Formula & Space group & Method & Bulk modulus [GPa] \\
\hline
CuDySi & P63/mmc, hexagonal & r2SCAN & 103 \\